Calculated properties

With HSE06, we obtain for Re3WNb2RbTe6 (space group Pm) a calculated energy gap of 0.9 eV.
Calculations on HgCN2 (space group P2_1/c) with HSE06 yield a calculated minimum vertical gap between the valence and conduction bands of 3.46 eV.
Calculations on Ba2HfS4 (space group I4/mmm) with r2SCAN+rVV10 yield an atomic volume of 27 Å³/atom.
With r2SCAN+D4, we obtain for I-AuBr (space group I4_1/amd) a net spin moment of 0.0 μB/atom.